| crystal | space group | theory | energy above competing phases [meV/atom] | states at Fermi level [per eV per atom] |
|---|---|---|---|---|
| CaLuNiGe3 | Cmmm | r2SCAN | 32 | 0.33 |
| orthorhombic EuRuGa2 | Cmcm | r2SCAN | 75 | 0.72 |